Calculated properties

Within r²SCAN+rVV10, the reaction O-H* + O-B(OEt)2* → (O)2B(OEt)* + EtOH (later ligand exchange; following O-H* + B(OEt)3 → O-B(OEt)2* + EtOH; the grafted B is bonded to one O of the surface) on amorphous SiO2 with a surface OH density of 4.1 nm⁻² (1.45 nm² cell) (remark: one patch of a glass that a learned potential made) is found to have a position of the slab's highest filled level on the vacuum scale following the reaction and release of any volatile product of -7.94 eV, a slab LUMO energy relative to vacuum after the reaction step (any gaseous product removed) of -1.66 eV and a Δμ_z per cell (z outward, surface after the step minus surface before, any gaseous product removed) of -0.03 e Å.